1. PZT 50/50 (space group P4mm), (211) facet: r²SCAN surface energy 1.0 J/m²
2. YCo3 (space group R-3m), (01-12) facet: r²SCAN surface energy 1.7 J/m²
3. CaB2C6 (space group Fmm2), (010) facet: r²SCAN (remark: may be polar) surface energy 1.1 J/m²
4. Ta2V3Si (space group P6_3/mmc), (10-11) facet: r²SCAN surface energy 2.8 J/m²
5. Dy5Sb2 (space group Cmcm), (131) facet: r2SCAN+rVV10 surface energy 1.2 J/m²
6. G-phase Ti6Ni7Al16, (331) facet, no spin: r²SCAN surface energy 2.0 J/m²
7. MgNi2Sn2 (space group Pmmn), (011) facet, no spin: r²SCAN surface energy 1.0 J/m²
8. Sr7In3N2 (space group Cmmm), (110) facet: r²SCAN surface energy 0.6 J/m²
9. LuMnGe2 (space group Cmmm), (110) facet: r²SCAN surface energy 1.4 J/m²
10. Zr4BN (space group Cmmm), (010) facet: r²SCAN surface energy 1.9 J/m²
11. NiGeTeO6 (space group P312), (0001) facet: r2SCAN+U surface energy 0.8 J/m²
12. cubic barium titanate, (100) facet: r²SCAN surface energy 1.1 J/m²
13. CaRhBi (space group Pnma), (100) facet: r2SCAN+rVV10 surface energy 1.0 J/m²
14. Sr2NiWO6 (space group I4/m), (100) surface: r2SCAN+U surface energy 1.2 J/m²
15. CdZn2Te3 (space group Cc), (101) facet: r2SCAN+rVV10 surface energy 0.4 J/m²
16. Tl3NbSe4 (space group I-43m), (100) facet: r2SCAN+rVV10 surface energy 0.3 J/m²
17. antifluorite potassium oxide, (211) facet: r2SCAN+rVV10 surface energy 0.5 J/m²
18. LuPt2Si2 (space group I4/mmm), (112) facet: r²SCAN surface energy 1.4 J/m²
19. Sc11Os4 (space group Fm-3m), (100) facet: r²SCAN surface energy 1.6 J/m²
20. Hg-1212 (space group P4/mmm), (110) facet: r²SCAN surface energy 0.9 J/m²
21. Na6GaNb3Si6O24 (space group P1), (100) facet: r²SCAN surface energy 1.0 J/m²
22. Na7Cd5 (space group C2/m), (111) facet: r2SCAN+rVV10 surface energy 0.4 J/m²
23. Fe3GaC (space group Pm-3m), (10-11) surface: r²SCAN surface energy 1.7 J/m²
24. KPbBP2O8 (space group Cc), (010) facet: r²SCAN surface energy 0.6 J/m²
25. GdZnAl (space group P6_3/mmc), (11-24) facet: r²SCAN surface energy 1.3 J/m²
26. In5Bi2Te (space group I4/mcm), (213) facet: r2SCAN+rVV10 surface energy 0.5 J/m²
27. MgCu2 (space group P63/mmc), (20-23) surface: r²SCAN surface energy 1.4 J/m²
28. Sc2GeTe4 (space group C2/m), (001) facet: r2SCAN+rVV10 surface energy 0.4 J/m²
29. defect chalcopyrite mercury gallium telluride, (103) facet: r2SCAN+rVV10 surface energy 0.5 J/m²
30. YCo3Ni2 (space group Cmmm), (221) facet: r²SCAN surface energy 2.0 J/m²
31. Sr2Si5N8 (space group Pmn21), (101) surface: r²SCAN (remark: may be polar) surface energy 2.0 J/m²
32. Sn3WO6 (space group C2/c), (113) surface: r2SCAN+rVV10 surface energy 0.3 J/m²